r2SCAN meta-GGA gives a Rh substitutional on Co (Rh_Co) in Ti2IrCo (R-3m) (1 of 8 replaced) a unit-cell edge length a of 4.327 angstrom, a c of 10.60 angstrom, an average nearest-neighbor distance at the 8-coordinate dopant site of 2.686 angstrom and a volume change per atom of 0.575 %.
r2SCAN+rVV10 predicts that a Cl substitutional on Se (Cl_Se) (next to 1 Mo and 2 Ti) in TiMo2NbSe8 (Pmm2) (1 of 16 replaced) has a unit-cell edge length a of 3.369 angstrom, a b-axis length of 12.86 angstrom, a c of 5.888 angstrom, an average nearest-neighbor distance at the 3-coordinate dopant site of 2.501 angstrom and a volume change per atom of -0.413 %.
DFT (PBEsol) gives a Mn substitutional on Mo (Mn_Mo) (site 1 of 2) in Mo2GaC (R3m) (12.5% Mn-doped) a unit-cell edge length a of 2.998 angstrom, a c of 19.64 angstrom, an average nearest-neighbor distance at the 3-coordinate dopant site of 2.001 angstrom and a volume change per atom of -1.454 %.
r2SCAN meta-GGA gives a Cd substitutional on Ca (Cd_Ca) in BaCaFe2O6 (P4/mmm) (1 of 4 replaced) a unit-cell edge length a of 3.860 angstrom, a c of 7.640 angstrom, an average nearest-neighbor distance at the 12-coordinate dopant site of 2.682 angstrom and a volume change per atom of -0.115 %.